Computed values

Q: What does PBEsol give for a fluorine dopant on a chlorine site in Cu2Te2O5Cl2 in P-4 (site fraction 1/8) (remark: not the ground state)?
A: The net spin magnetisation per cell is 8 Bohr magnetons and the largest single-site spin moment (m_max) is 0.629 Bohr magnetons.

Q: What does PBEsol give for Sb substituting for Se (next to 4 La and 1 Se) in LaSe2 in C2/m (1 in 16) (remark: doubtful)?
A: The net spin magnetisation per cell is 0.410 Bohr magnetons and the largest single-site spin moment (m_max) is 0.088 Bohr magnetons.

Q: What does r2SCAN give for the (110) surface of Co4PtNi4 in I4/mmm (21.2 Å film)?
A: The film thickness measured between the outermost atomic centers is 19.53 Å.

Q: What does r2SCAN give for a boron dopant on a carbon site in V4AgGaC2 in P-6m2 (site fraction 1/8)?
A: The lattice constant a is 2.918 Å, the lattice constant c is 13.22 Å, the ⟨d⟩ from the doped site to its 6 NNs is 2.044 Å and the relative change in volume per atom is 0.468 %.

Task: estimate the r2SCAN result for HfSc5Au8 in Cmmm.
Answer: enthalpy of formation -0.72 eV per atom

Task: estimate the r2SCAN result for an iron dopant on a bismuth site in La7Bi2SbN2 in I4/mmm (site fraction 1/4).
Answer: density of states within about 0.4 eV of the Fermi energy 0.730 states/eV per atom, spin polarization P close to the Fermi level -4.44 %, net spin magnetisation per cell 2.881 Bohr magnetons and largest single-site spin moment (m_max) 3.162 Bohr magnetons

Task: estimate the r2SCAN result for RbUAuTe3(110) in Cmcm (4.2 Å thick film).
Answer: largest single-site spin moment (m_max) 2.404 Bohr magnetons

Q: What does HSE06 give for a gallium dopant on a germanium site (site 2 of 2) in MgSnGe2O6 in R3 (site fraction 1/8) (remark: doubtful: it includes the strain energy of another functional's geometry)?
A: The ΔE_sub is 1.28 eV.

Task: estimate the r2SCAN result for a germanium dopant on a phosphorus site in In2Al2PSb3 in P-4m2 (site fraction 1/4).
Answer: lattice constant a 4.377 Å, lattice constant c 12.54 Å, ⟨d⟩ from the doped site to its 4 NNs 2.617 Å and relative change in volume per atom 0.620 %

Q: What does PBEsol give for a copper dopant on a cobalt site (next to 12 Co) in IrCo7 in Fm-3m (site fraction 1/28)?
A: The density of states within about 0.4 eV of the Fermi energy is 1.307 states/eV per atom, the spin polarization P close to the Fermi level is -38.70 %, the net spin magnetisation per cell is 43.8 Bohr magnetons and the largest single-site spin moment (m_max) is 1.878 Bohr magnetons.

Q: What does r2SCAN give for CsCl-type DyAl?
A: The enthalpy of formation is -0.20 eV per atom.

Task: estimate the r2SCAN result for Mn2Fe5(010) in P-1 (10.6 Å thick film).
Answer: average nearest-neighbour interatomic distance 2.436 Å, film thickness measured between the outermost atomic centers 10.59 Å and min. internuclear distance 2.271 Å